First-principles data

At the PBE0 level, a neutral S-site vacancy (site 3 of 3) in trigonal W2S3Te (space group P3m1, #156) (24-atom simulation cell) shows a calculated widest gap near the Fermi level of 1.078 eV, a calculated gap between filled and empty levels of 1.078 eV and a largest spin moment on one atom of 0.003 μB.

At the r2SCAN+rVV10 level, Au2In3Sn (space group R-3m) shows a density of states within about 0.4 eV of the Fermi level of 0.311 states/eV per atom.

At the LDA level, Ga at the Ge position (next to 1 C) in trigonal Ge2SiC (space group P3m1, #156) (1/18 substitution) shows a density of states within about 0.4 eV of the Fermi level of 0.144 states/eV per atom.

At the AM05 level, a neutral Au vacancy in ScAu3 (space group P63/mmc) (24-atom cell) shows a density of states within about 0.4 eV of the Fermi level of 0.530 states/eV per atom.

According to AM05, the (001) surface of rutile VO2 (space group P42/mnm) (5.6 Å film) (remark: doubtful: it includes the strain energy of another functional's geometry) has a surface energy of 1.09 J/m2.

According to LDA, a neutral W-on-S antisite (next to 3 W) in a sheet of W2MoS6 (27-atom cell, from the pure elements) has a formation energy of 7.16 eV.

At the LDA level, a (11-20) slab of rhombohedral LiInO2 (space group R-3m, #166) (d_slab = 7.9 Å) shows an ionization potential of 5.68 eV.

According to PBE, a (101) slab of tetragonal BaNi2P2 (space group I4/mmm, #139) (d_slab = 3.8 Å) has a work function of 4.35 eV.